{"compound": "La4Sb3Te", "space_group": "P2/c", "system": "121Sb Mössbauer spectrum", "method": "r2SCAN+rVV10", "mean isomer shift δ with respect to InSb [mm/s]": 1.13}